DFT results

crystal & space group & theory & calculated minimum direct band gap (G0W0+SOC) [eV] & calculated energy difference between the lowest direct and fundamental quasiparticle gaps (G₀W₀ including spin–orbit coupling) [eV] \\
\hline
SrSnGeO$_5$ & P$\bar{1}$ & G₀W₀@r2SCAN (with r2SCAN's spin-orbit coupling added) & 5.17 & 0.06 \\
BS$_2$ & P2$_1$/c & G₀W₀@r2SCAN & 4.19 & 0.12 \\
Mg$_5$Se$_4$S & R$\bar{3}$m & G₀W₀@r2SCAN (with r2SCAN's spin-orbit coupling added) & 4.30 & 0.81 \\
NbBO4 & I41/amd & G₀W₀@r2SCAN (with r2SCAN's spin-orbit coupling added) & 4.35 & 0.00 \\
Ag2CdSiTe3S & Cm & G₀W₀@r2SCAN (with r2SCAN's spin-orbit coupling added) & 1.32 & 0.03 \\
TaVO$_5$ & Pnma & G₀W₀@r2SCAN (with r2SCAN's spin-orbit coupling added) & 3.99 & 0.02 \\
Ba$_3$Ga$_3$N$_5$ & C2/c & G₀W₀@r2SCAN (with r2SCAN's spin-orbit coupling added) & 2.70 & 0.06 \\
CdAlSbS & Pca2$_1$ & G₀W₀@r2SCAN (with r2SCAN's spin-orbit coupling added) & 2.04 & 0.00 \\